formula & system & functional & remark & mean length of the stretching bonds [Å] & Cartesian force constant between the bond's two atoms (along the bond) [eV/Å²] \\
\hline
α-cristobalite SiO2(101) with 4.9 single silanols per nm² & band of the symmetric C-H stretch of CH3 bonded to N (mixed with the C-H stretch of CH3 bonded to N; 6 modes per cell) at the reacting site after the step Hf-O-H* + Hf(NMe2)4 → Hf-O-Hf(NMe2)3* + HNMe2 (earlier: HfCl4 binds at O-H and loses Cl as HCl, then H2O replaces the grafted group's Cl with OH, releasing HCl (three times)), 1.6 nm² cell & r2SCAN+rVV10 & the product may have lower forms & 1.101 & 27.3 \\